Computed values

We ran SevenNet-l3i5 (machine-learned potential) on Sr6SiGeO2 (P4/mmm) and found that its lowest zone-centre optic mode frequency (negative when imaginary) is 41.44 cm-1. We ran PET-OMat-S (machine-learned potential) on RuTeSe (P2/m) and found that its lowest zone-centre optic mode frequency (negative when imaginary) is 108.0 cm-1. We ran GGA-PBEsol on Ti2Mo2C3N (R-3m) and found that its lowest zone-centre optic mode frequency (negative when imaginary) is 101.0 cm-1. When CdTl4P4Se (R3m) is calculated with PET-MAD-S 1.6 (machine-learned potential), the lowest zone-centre optic mode frequency (negative when imaginary) is 21.92 cm-1. We ran SevenNet-l3i5 (machine-learned potential) on HfNbRuNi (P4mm) and found that its lowest zone-centre optic mode frequency (negative when imaginary) is 37.83 cm-1. When CoCuAl2 (P4/mmm) (cell parameters taken from RuCuAl2) is calculated with BEEF-vdW, the lowest zone-centre optic mode frequency (negative when imaginary) is 132.2 cm-1. We ran MACE-MPA-0 (machine-learned potential) on PbB2HfO6 (R-3) and found that its lowest zone-centre optic mode frequency (negative when imaginary) is 61.45 cm-1. We ran PET-MAD-S 1.6 (machine-learned potential) on In6PAs5 (C222) and found that its lowest zone-centre optic mode frequency (negative when imaginary) is 51.77 cm-1.